Computed values

r2SCAN+rVV10 run on slab model of the orthorhombic Pca21 Hf0.5Zr0.5O2 (001) surface (free-standing, 6 cation layers), polar axis c, Hf and Zr in alternate planes, in-plane lattice relaxed, with areas as cut, with 1 × (OH⁻ added on the positive face and H⁺ added on the negative face) per 26 Å² cell (remark: not checked against measurements) finished: bulk-referenced out-of-plane strain between cation planes 1 and 2 (labeled from the face with positive bound polarization charge) = -3.9 %, bulk-referenced out-of-plane strain between cation planes 2 and 3 (labeled from the face with positive bound polarization charge) = -0.2 %, bulk-referenced out-of-plane strain between cation planes 3 and 4 (labeled from the face with positive bound polarization charge) = -0.3 %, bulk-referenced out-of-plane strain between cation planes 4 and 5 (labeled from the face with positive bound polarization charge) = 0.7 %, bulk-referenced out-of-plane strain between cation planes 5 and 6 (labeled from the face with positive bound polarization charge) = -1.2 %
r2SCAN+rVV10 run on a free-standing (110) film of 6 cation layers cut from tetragonal (P42/nmc) ZrO2, indexed on a 3.6 × 3.6 × 5.2 Å cell, with 4 H2O taken up on each face per 26 Å² cell (remark: not checked against measurements) finished: cation interlayer relaxation Δd_1,2 vs. bulk (counted from the surface inward, top and bottom averaged) = 0.0 %, cation interlayer relaxation Δd_2,3 vs. bulk (counted from the surface inward, top and bottom averaged) = -0.2 %, cation interlayer relaxation Δd_3,4 vs. bulk (counted from the surface inward, top and bottom averaged) = 0.1 %
r2SCAN+rVV10 run on slab model of the orthorhombic Pca21 HfO2 (111) surface (free-standing, 5 cation layers), polarization along c, fluorine substituted for oxygen 2:1 on both surfaces, 2 O replaced per surface per 45 Å² cell (remark: not checked against measurements; it may have no barrier to the lower form; only metastable) finished: bulk-referenced out-of-plane strain between cation planes 1 and 2 (labeled from the face with positive bound polarization charge) = 4.7 %, bulk-referenced out-of-plane strain between cation planes 2 and 3 (labeled from the face with positive bound polarization charge) = 0.6 %, bulk-referenced out-of-plane strain between cation planes 3 and 4 (labeled from the face with positive bound polarization charge) = 0.9 %, bulk-referenced out-of-plane strain between cation planes 4 and 5 (labeled from the face with positive bound polarization charge) = 1.3 %